Cu$_{2}$ZnSiSSe$_{3}$ (space group Cm), -0.8% biaxial strain in the (001) plane by GGA-PBEsol => lowest optical phonon at the zone centre (negative if imaginary) 64.49 cm⁻¹
MgAg$_{2}$SnTe$_{4}$ (space group I-4) by r2SCAN meta-GGA => lowest optical phonon at the zone centre (negative if imaginary) 28.36 cm⁻¹
Mg$_{5}$ZnO$_{6}$ (space group P2/m) by GGA-PBEsol => lowest optical phonon at the zone centre (negative if imaginary) 141.9 cm⁻¹, mean lattice thermal conductivity at 300 K 15.59 W/(m K), mean lattice thermal conductivity at 300 K with a single isotope of each element 16.32 W/(m K)
Al$_{3}$BN$_{2}$P$_{2}$ (space group P-4m2) by GGA-PBEsol => lowest optical phonon at the zone centre (negative if imaginary) 155.2 cm⁻¹, mean lattice thermal conductivity at 300 K 87.99 W/(m K), lattice thermal conductivity across the c axis at 300 K 101.6 W/(m K), lattice thermal conductivity along the c axis at 300 K 60.79 W/(m K), mean lattice thermal conductivity at 300 K with a single isotope of each element 88.84 W/(m K)
In$_{3}$Ga$_{5}$P$_{2}$As$_{6}$ (space group R3m) by MACE-MPA-0+D3(BJ) (machine-learned potential) => lowest optical phonon at the zone centre (negative if imaginary) 24.45 cm⁻¹
Au$_{2}$CuSn (space group R3m), -1.5% biaxial strain in the (10-10) plane, other dimensions held by GGA-PBEsol => lowest optical phonon at the zone centre (negative if imaginary) 87.63 cm⁻¹
MgZrIrIn (space group F-43m) by DFT-LDA => lowest optical phonon at the zone centre (negative if imaginary) 137.8 cm⁻¹
Sn$_{2}$PtSSe$_{5}$ (space group P3m1), at 6 GPa by r2SCAN+rVV10 => lowest optical phonon at the zone centre (negative if imaginary) 36.46 cm⁻¹
MnFeZn$_{4}$ (space group P4/mmm) by r2SCAN meta-GGA (remark: doubtful) => lowest optical phonon at the zone centre (negative if imaginary) 85.98 cm⁻¹
SnSi5 (space group I-4m2) by WC => lowest optical phonon at the zone centre (negative if imaginary) 80.19 cm⁻¹
Sr$_{2}$FeO$_{2}$F$_{2}$ (space group I4/mmm) by MACE-MPA-0 (machine-learned potential) => lowest optical phonon at the zone centre (negative if imaginary) 103.2 cm⁻¹
BaSnF6 (space group R-3m), +2% uniaxial strain along [11-20] by GGA-PBEsol => lowest optical phonon at the zone centre (negative if imaginary) -35.64 cm⁻¹, mean electronic relative permittivity 2.421, long-wavelength refractive index (mean over directions) 1.556
TiPdIrAu (space group I-4m2) by GGA-PBEsol => lowest optical phonon at the zone centre (negative if imaginary) 115.3 cm⁻¹, resistivity from phonons at 300 K (in the basal plane) 22.09 μΩ cm, resistivity from phonons at 300 K (along c) 11.00 μΩ cm, electron-phonon coupling constant λ 0.283, electrons' mean free path at 300 K 8.911 nm
CoNi$_{3}$Ga$_{4}$Ge$_{4}$ (space group I-42m), -1.2% uniaxial strain along [110] by r2SCAN meta-GGA => lowest optical phonon at the zone centre (negative if imaginary) 98.92 cm⁻¹
AlB4N5 (space group I-4m2), -1% uniaxial strain along [110] by r2SCAN meta-GGA => lowest optical phonon at the zone centre (negative if imaginary) 254.2 cm⁻¹, mean lattice thermal conductivity at 300 K 250.3 W/(m K), lattice thermal conductivity across the c axis at 300 K 306.9 W/(m K), mean lattice thermal conductivity at 300 K with a single isotope of each element 293.9 W/(m K)
WNi$_{6}$Zn (space group P4/mmm) by r2SCAN meta-GGA => lowest optical phonon at the zone centre (negative if imaginary) 136.0 cm⁻¹
ordered GaP$_{0.2}$As$_{0.8}$ (space group I-4m2) by GFN1-xTB (tight binding) => lowest optical phonon at the zone centre (negative if imaginary) 51.51 cm⁻¹
CaNiSi2 (space group R-3m) by r2SCAN meta-GGA => lowest optical phonon at the zone centre (negative if imaginary) 134.8 cm⁻¹, resistivity from phonons at 300 K (in the basal plane) 11.43 μΩ cm, resistivity from phonons at 300 K (along c) 24.39 μΩ cm, electron-phonon coupling constant λ 0.292, electrons' mean free path at 300 K 11.80 nm
HfSiO4 (space group F-43m) by GGA-PBEsol => lowest optical phonon at the zone centre (negative if imaginary) 47.23 cm⁻¹
MgLa$_{2}$ (space group Cmcm), -0.5% biaxial strain in the (001) plane by SevenNet-l3i5 (machine-learned potential) => lowest optical phonon at the zone centre (negative if imaginary) 22.28 cm⁻¹
CdZrO$_{3}$ (space group Pnma), on the lattice of CaZrO3 by r2SCAN+D3(BJ)-ATM => lowest optical phonon at the zone centre (negative if imaginary) -33.58 cm⁻¹, mean electronic relative permittivity 4.910, long-wavelength refractive index (mean over directions) 2.216
Cs$_{5}$AgCl$_{4}$ (space group I4/mmm), +1.6% uniaxial strain along [001], other dimensions held by HSE06 hybrid DFT => lowest optical phonon at the zone centre (negative if imaginary) 16.92 cm⁻¹
Ba$_{2}$Au$_{2}$Sn (space group Immm), -3% biaxial strain in the (100) plane by HSE06 hybrid DFT => lowest optical phonon at the zone centre (negative if imaginary) 54.72 cm⁻¹
Cs$_{2}$TiSe$_{3}$ (space group Cmcm), +2% biaxial strain in the (010) plane by r2SCAN meta-GGA => lowest optical phonon at the zone centre (negative if imaginary) 31.92 cm⁻¹